Computed values

hafnium telluride Hf₃Te₂ in #139, two-dimensional crystal, 1 layer / vdW-DF3-opt2 / density of states within about 0.2 eV of the Fermi energy 0.596 states/eV per atom
RaSb₂O₆ in #162, (112̄0) face, 8.0 Å film / HSEsol / electron affinity χ 4.1 eV
lithium nickel phosphide LiNi₂P₂ in #139, magnesium substitutional on lithium (MgLi), 1 in 5 / GGA-PBEsol / density of states within about 0.4 eV of the Fermi energy 0.494 states/eV per atom
L12 FePd3 in Pm-3m, Ag substituting for Pd, 1 in 24 / HSE06 hybrid DFT / density of states within about 0.4 eV of the Fermi energy 0.360 states/eV per atom / electron spin polarization in an energy window around EF -23.50 % / total spin magnetic moment of the cell 36.21 μB / largest on-site spin moment 3.834 μB
La3Rh2In3 in C2/m, (010) surface, 7.2 Å film / r2SCAN meta-GGA / vacuum work function 3.4 eV
LaPdSiGe in Amm2 / rev-vdW-DF2 (remark: doubtful: it includes the strain energy of another functional's geometry) / formation energy -0.8 eV/atom
scandium indium aluminum nitride Sc₄In₂AlN₇ in #8, neutral vacancy on the scandium sublattice (VSc) (site 4 of 4), 42-atom cell, from the pure elements / r2SCAN+D3(BJ)-ATM / energy of formation 9.8 eV
intermetallic FeIr₂ in #164, (112̄0) face, 4.0 Å film / HSE06 hybrid DFT / net magnetic moment μ 1.0 Bohr magnetons per atom